Calculated properties

Q: What does PBEsol give for Ru: the Ru(0001) surface with 1 C and 3 O added, structure fdfefa?
A: The energy relative to the initial configuration is -0.14 eV.

Task: estimate the PBEsol result for configuration 006973 of 3 N and 2 O on Si(001).
Answer: energy relative to the initial configuration 0.61 eV

Task: estimate the PBEsol result for model 315693 of an alpha-quartz SiO2 cell with 1 nitrogen and 1 oxygen atoms inserted and a total charge of −2.
Answer: energy relative to the initial configuration -0.66 eV

Q: What does PBEsol give for SiC: 4H-SiC with 1 C, 2 N and 1 P added, and 3 Si removed, structure cbda76?
A: The energy relative to the initial configuration is -12.96 eV.

Task: estimate the DFT-r2SCAN result for HfO2: polar orthorhombic HfO2 with 1 F, 1 Si and 1 H added, and 1 Hf removed, in charge state +2, structure e9a0df.
Answer: energy relative to the initial configuration -0.88 eV

Task: estimate the DFT-r2SCAN result for AlN: AlN with 1 C added, and 1 Al and 2 N removed, in charge state +1, structure bebcb9.
Answer: energy relative to the initial configuration -1.87 eV

Task: estimate the PBEsol result for GaN: GaN with 2 Mg added, and 2 Ga and 1 N removed, in charge state −1, structure fe4d40.
Answer: energy relative to the initial configuration -0.58 eV

Q: What does PBEsol give for MgO: MgO with 2 B and 1 H added, and 2 Mg removed, in charge state +1, structure 4a26e8?
A: The energy relative to the initial configuration is -1.78 eV.

Q: What does PBEsol give for In2O3: In2O3 with 1 N, 2 O and 1 H added, structure 3b6ca1?
A: The energy relative to the initial configuration is -0.58 eV.

Task: estimate the PBEsol result for Ge: germanium with 1 O, 2 P and 1 H added, and 2 Ge removed, in charge state +1, structure 7ab383.
Answer: energy relative to the initial configuration -0.32 eV

Task: estimate the PBEsol result for Al2O3: the α-Al2O3(0001) surface with 1 F, 1 O and 1 H added, structure 2c3b5c.
Answer: energy relative to the initial configuration -0.53 eV

Q: What does DFT-r2SCAN give for InP: InP with 1 Be, 1 Mg and 2 H added, and 2 In removed, structure fbc613?
A: The energy relative to the initial configuration is 0.10 eV.